Simulation summary

## a free-standing (001) film of 4 cation layers cut from monoclinic (P21/c) HfO2, with 2 H2O taken up on each face per 26 Å² cell
LDA on r2SCAN+rVV10 geometries results
remark: not checked against measurements
ΔE vs. bulk m-phase (P21/c) and free H$_{2}$O at 0 K: -166.2 meV per cation

## free-standing (101) slab of tetragonal (P42/nmc) Hf$_{0.5}$Zr$_{0.5}$O$_{2}$ with 3 cation layers, indexed on a 3.6 × 3.6 × 5.2 Å cell, Hf and Zr in alternate planes, with 4 H2O taken up on each face per 45 Å² cell
one-shot HSE06 on r2SCAN+rVV10 orbitals and geometries results
remark: not checked against measurements; it may have no barrier to the lower form; only metastable
ΔE vs. bulk m-phase (P21/c) and free H$_{2}$O at 0 K: 37.1 meV per cation

## free-standing (112) slab of tetragonal (P42/nmc) ZrO$_{2}$ with 8 cation layers, indexed on a 3.6 × 3.6 × 5.2 Å cell, with 1 H2O taken up on each face per 37 Å² cell
LDA on r2SCAN+rVV10 geometries results
remark: not checked against measurements; it may have no barrier to the lower form; only metastable
ΔE vs. bulk m-phase (P21/c) and free H$_{2}$O at 0 K: 276.2 meV per cation